| Compound | System | Functional | Remark | Intrinsic barrier from the adsorbed state [eV] | Overall energy barrier (largest energy rise from any state to any later state) [eV] |
|---|---|---|---|---|---|
| β-Si3N4(0001) with 6.0 NH2 and 6.0 NH per nm² | etch step (*N)2SiF2 + H(g) → (*N)SiF2• + *NH (H• breaking the Si-N back bond, from the N side; once the site has reacted with 1 HF; the site also has a dative bond to *NH2), 1.50 nm² cell | r2SCAN+rVV10 | this method missed its lab check on barriers; semilocal DFT tends to lower or remove radicals' barriers | 0.57 | 0.57 |